Computed values

Compound, Space group, System, Functional, Result, measured
triclinic Mg₈V₅O₁₆, "P1, no. 1", -, r2SCAN, volumetric mass density 4.00 g/cc; signed distance to the hull of all other phases (positive above) 43 meV atom⁻¹; energy of cohesion 5.65 eV atom⁻¹, -
trigonal HfTaN, "P3m1, no. 156", -, r2SCAN, volumetric mass density 14.52 g/cc; signed distance to the hull of all other phases (positive above) 89 meV atom⁻¹; energy of cohesion 7.58 eV atom⁻¹; electronic DOS g(EF) 0.20 per eV per atom, -
monoclinic BaSrLuBiO₆, "Pc, no. 7", -, r2SCAN, volumetric mass density 7.79 g/cc; signed distance to the hull of all other phases (positive above) 12 meV atom⁻¹; energy of cohesion 5.41 eV atom⁻¹, -
Ac3Cu2Si4, C2/m, -, r2SCAN, volumetric mass density 7.27 g/cc; signed distance to the hull of all other phases (positive above) -9 meV atom⁻¹; energy of cohesion 4.79 eV atom⁻¹; electronic DOS g(EF) 0.45 per eV per atom, -
orthorhombic AgCd₂GaS₄, "Pmn2₁, no. 31", -, r2SCAN+rVV10, volumetric mass density 4.76 g/cc; signed distance to the hull of all other phases (positive above) 0 meV atom⁻¹; energy of cohesion 3.35 eV atom⁻¹, "density = 4.726 g/cm³ (orthorhombic, X-ray density)"
Dy2Se2S, Immm, -, r2SCAN+rVV10, volumetric mass density 6.27 g/cc; signed distance to the hull of all other phases (positive above) 34 meV atom⁻¹, -
hexagonal Mg₃Ag, "P6₃/mmc, no. 194", -, r2SCAN, volumetric mass density 3.79 g/cc; signed distance to the hull of all other phases (positive above) 20 meV atom⁻¹; energy of cohesion 2.11 eV atom⁻¹; electronic DOS g(EF) 0.29 per eV per atom, -
CsCuSe2, Pmmm, -, r2SCAN, volumetric mass density 4.63 g/cc; signed distance to the hull of all other phases (positive above) 55 meV atom⁻¹; energy of cohesion 3.09 eV atom⁻¹; electronic DOS g(EF) 0.23 per eV per atom, -
hexagonal Au₄InSb₃, "P-6m2, no. 187", -, r2SCAN+rVV10, volumetric mass density 11.45 g/cc; signed distance to the hull of all other phases (positive above) 43 meV atom⁻¹; energy of cohesion 3.34 eV atom⁻¹; electronic DOS g(EF) 0.35 per eV per atom, -
Sr6MgZr(BO3)6, R-3, -, r2SCAN, volumetric mass density 4.22 g/cc; signed distance to the hull of all other phases (positive above) 18 meV atom⁻¹; energy of cohesion 6.41 eV atom⁻¹, -
orthorhombic SmNiSi₃, "Cmmm, no. 65", -, r2SCAN, volumetric mass density 5.82 g/cc; signed distance to the hull of all other phases (positive above) -2 meV atom⁻¹; electronic DOS g(EF) 0.24 per eV per atom, -
orthorhombic CaAg₂, "Imma, no. 74", -, r2SCAN, volumetric mass density 6.15 g/cc; signed distance to the hull of all other phases (positive above) -27 meV atom⁻¹; energy of cohesion 2.89 eV atom⁻¹; electronic DOS g(EF) 0.35 per eV per atom, -
NdBrF2, P21/m, -, r2SCAN+rVV10, volumetric mass density 5.88 g/cc; signed distance to the hull of all other phases (positive above) 30 meV atom⁻¹, -
tetragonal MgCd₂ZnTe₄, "I-4, no. 82", -, r2SCAN+rVV10, volumetric mass density 5.23 g/cc; signed distance to the hull of all other phases (positive above) 7 meV atom⁻¹; energy of cohesion 2.65 eV atom⁻¹, -
orthorhombic CsSbO₃, "Ima2, no. 46", non-spin-polarized, r2SCAN+rVV10, volumetric mass density 6.40 g/cc; energy of cohesion 4.09 eV atom⁻¹, -
monoclinic Gd₄Te₇, "P2, no. 3", -, r2SCAN+rVV10, volumetric mass density 7.59 g/cc; signed distance to the hull of all other phases (positive above) -2 meV atom⁻¹; energy of cohesion 4.67 eV atom⁻¹, -
cubic TiNbTc₂, "Fm-3m, no. 225", -, r2SCAN, volumetric mass density 9.08 g/cc; signed distance to the hull of all other phases (positive above) -9 meV atom⁻¹; energy of cohesion 6.43 eV atom⁻¹; electronic DOS g(EF) 0.77 per eV per atom, -
HfTi3O8, P-1, -, r2SCAN, volumetric mass density 6.09 g/cc; signed distance to the hull of all other phases (positive above) 50 meV atom⁻¹; energy of cohesion 6.99 eV atom⁻¹, -
GdNpTe4, Imm2, -, r2SCAN, volumetric mass density 7.89 g/cc; signed distance to the hull of all other phases (positive above) 15 meV atom⁻¹; energy of cohesion 4.23 eV atom⁻¹; electronic DOS g(EF) 0.32 per eV per atom, -
monoclinic LiBaCu₄V₃O₁₃, "P2₁/m, no. 11", -, r2SCAN+U, volumetric mass density 4.75 g/cc; signed distance to the hull of all other phases (positive above) 16 meV atom⁻¹, -
monoclinic K₂Mg₃S₄, "P2/c, no. 13", -, r2SCAN, volumetric mass density 2.04 g/cc; signed distance to the hull of all other phases (positive above) 9 meV atom⁻¹; energy of cohesion 3.65 eV atom⁻¹, -
orthorhombic Tb₃Co₂Ge₃, "Cmcm, no. 63", -, r2SCAN, volumetric mass density 8.79 g/cc; signed distance to the hull of all other phases (positive above) 13 meV atom⁻¹; electronic DOS g(EF) 0.32 per eV per atom, -
orthorhombic SnTa₂Se₄, "Imm2, no. 44", -, r2SCAN+rVV10, volumetric mass density 8.06 g/cc; signed distance to the hull of all other phases (positive above) 48 meV atom⁻¹; energy of cohesion 5.18 eV atom⁻¹; electronic DOS g(EF) 0.36 per eV per atom, -
cubic Mo₃Os₂C, "P4₁32, no. 213", -, r2SCAN, volumetric mass density 14.01 g/cc; signed distance to the hull of all other phases (positive above) 81 meV atom⁻¹; energy of cohesion 6.80 eV atom⁻¹; electronic DOS g(EF) 0.55 per eV per atom, -